Tl₂TeSe₄ (C2/m, #12) by HSE06 => theoretical band-gap energy 0.8 eV
La₂Au₂Al₃ (C2/m, #12) by r2SCAN => La 5d contribution to N(E_F) in states per eV per La atom 0.85, La 4f contribution to N(E_F) in states per eV per La atom 0.097, Au 5d contribution to N(E_F) in states per eV per Au atom 0.096, Al 3p contribution to N(E_F) in states per eV per Al atom 0.46
Ga₂GeSe (I-42d, #122) by r2SCAN => energy above the ground-state hull 0.0 meV atom⁻¹, cohesive energy (E_coh) 3.37 eV per atom, crystallographic density D_x 5.09 g/cm³
Mg8Sn2Si (C2/m) by r2SCAN => NN Mg–Si separation 2.69 Å, NN Mg–Sn separation 2.89 Å
Li₄PtIrO₆ (C2, #5) by r2SCAN => Pt 5d orbital occupancy per atom 7.7, occupied Pt 5d band center relative to the valence band maximum -4.31 eV, Ir 5d orbital occupancy per atom 6.7, occupied Ir 5d band center relative to the valence band maximum -3.33 eV, O 2p orbital occupancy per atom 5.0, occupied O 2p band center relative to the valence band maximum -4.16 eV
Ba2Sr(AsO4)2 (R-3m) by r2SCAN => energy offset between the first and second valence bands 0.00 eV
AgTe₂ (P6₃/mmc, #194) by HSE06 => theoretical electronic band gap E_g with SOC included 0.00 eV
Pd₃Ag₂Au₃ (Immm, #71) by r2SCAN => formation energy per atom -0.1 eV per atom
Th3P4-type U3As4 (I-43d) by r2SCAN => atomic volume 23 Å3/atom
MgNiNpO₆ (C2/c, #15) by r2SCAN+U => energy above the ground-state hull 151 meV atom⁻¹, crystallographic density D_x 6.74 g/cm³
Mg₂TaMoO₆ (R3, #146) by r2SCAN+U => energy above the ground-state hull 25 meV atom⁻¹, crystallographic density D_x 6.30 g/cm³, DFT+SOC formation energy -2.844 eV per atom
AuH₃SBr₃ (Pc, #7) by r2SCAN+rVV10 => ω_p 2.92 eV, square root of the mean-square Fermi velocity 10.2 ×10⁵ m/s, ρλ 59.0 ×10⁻¹⁶ Ω m², minimum plasma frequency 0.58 eV, largest principal plasma frequency 4.99 eV, ρλ product along the best axis 20.2 ×10⁻¹⁶ Ω m²
Y2CrPt3Si4 (P-4m2) by r2SCAN => electric field gradient V_zz at Y 3.24 ×10²¹ V/m², quadrupole asymmetry parameter for yttrium 0.30, electric field gradient V_zz at Cr -2.50 ×10²¹ V/m², quadrupole asymmetry parameter for chromium 0.00, magnitude of e²qQ/h at the Cr site 9.08 MHz, highest-frequency Cr NQR line 4.54 MHz
NdMn6Sn6 (Immm) by r2SCAN => Nd 5d orbital occupancy per atom 2.6, DOS-weighted average of E − E_F over occupied Nd 5d states -2.47 eV, Mn 3d orbital occupancy per atom 5.7, DOS-weighted average of E − E_F over occupied Mn 3d states -2.98 eV, Sn 5s orbital occupancy per atom 1.5, DOS-weighted average of E − E_F over occupied Sn 5s states -7.69 eV
KCr(C2O4)2·2H2O (C2/m) by r2SCAN+U => Cr atomic magnetic moment μ(Cr) 2.43 μ_B
AuInS₂ (P6₃/mmc, #194) by r2SCAN => energy above the ground-state hull 0.0 meV atom⁻¹, cohesive energy (E_coh) 3.47 eV per atom, crystallographic density D_x 6.55 g/cm³, DFT+SOC formation energy -0.521 eV per atom
GdRuGa3 (Pm-3m) by r2SCAN => atomic volume 18 Å3/atom
ordered SnSe₀.₅S₁.₅ (R-3m, #166) by r2SCAN+rVV10 => theoretical direct band gap 1.12 eV, theoretical electronic band gap E_g with SOC included 1.05 eV
Sc4Ir3Ag (R-3m) by r2SCAN => imaginary dielectric function ε_2 (interband only) at 0.5 eV 61, imaginary dielectric function ε_2 (interband only) at 0.75 eV 33, imaginary dielectric function ε_2 (interband only) at 1 eV 57, imaginary dielectric function ε_2 (interband only) at 1.25 eV 36, imaginary dielectric function ε_2 (interband only) at 1.5 eV 23, imaginary dielectric function ε_2 (interband only) at 2 eV 13
CaLaNi₆Pt₂B₂ (P6/mmm, #191) by r2SCAN => formation energy per atom -0.5 eV per atom
AcIn(PO4)2 (P-3) by r2SCAN => average Bader charge of In 2.14 e, average Bader charge of Ac 2.43 e, average Bader charge of P 3.88 e, average Bader charge of O -1.54 e
RbScGeCl₆ (P312, #149) by r2SCAN+rVV10 => atomic volume 30 Å3/atom
ordered Hf₀.₅Zr₀.₅ (C2/m, #12) by r2SCAN => total DOS at the Fermi energy calculated with SOC 0.72 per eV per atom, cohesive energy with SOC 5.79 eV per atom
Zr₂TaGa₂ (P4/mbm, #127) by r2SCAN => atomic volume 19 Å3/atom